DFT results

Within r²SCAN with the gap of HSE06, with independent particles, Ge2O6Sn in P42/mnm, No. 136 is found to have a largest principal value of the long-wavelength refractive index n∞ of 1.98 and a single-oscillator energy E0 of 10.9 eV.
Within r²SCAN with the gap of HSE06, with independent particles, CdI2-type Se2Sn is found to have a largest principal value of the long-wavelength refractive index n∞ of 3.20 and a single-oscillator energy E0 of 3.7 eV.
Within r²SCAN with the gap of HSE06, with independent particles, B2Be in F-43m, No. 216 (gap: HSE06) is found to have a largest principal value of the long-wavelength refractive index n∞ of 3.52 and a single-oscillator energy E0 of 3.9 eV.
S4SiTl4 in Cc, No. 9 (gap: HSE06) was studied in r²SCAN with the gap of HSE06, with independent particles, where its largest principal value of the long-wavelength refractive index n∞ equals 2.71 and its single-oscillator energy E0 equals 4.9 eV.
AlO4Ta in P2/c, No. 13 was studied in r²SCAN with the gap of HSE06, with independent particles, where its largest principal value of the long-wavelength refractive index n∞ equals 2.08 and its single-oscillator energy E0 equals 9.7 eV.
Within r²SCAN with the gap of HSE06, with independent particles, CaLu2Mg2O12Ti3 in I41/acd, No. 142 is found to have a largest principal value of the long-wavelength refractive index n∞ of 1.96 and a single-oscillator energy E0 of 9.8 eV.
BBiMgO6Si in P21/c, No. 14 was studied in r²SCAN with the gap of HSE06, with independent particles, where its largest principal value of the long-wavelength refractive index n∞ equals 1.97 and its single-oscillator energy E0 equals 9.5 eV.
Within r²SCAN+rVV10 with the gap of HSE06, with independent particles, Be2C2Si in Ibca, No. 73 is found to have a largest principal value of the long-wavelength refractive index n∞ of 2.59 and a single-oscillator energy E0 of 7.8 eV.